r2SCAN+rVV10 shifted to the HSE06 gap predicts that SnFeAg₂Se₄ [Pmn2₁] has a refractive index n along [100] at λ = 589 nm of 2.72, a refractive index at 589 nm for light polarized along b of 3.34 and a real part of the refractive index for E ∥ c at 589 nm of 2.99.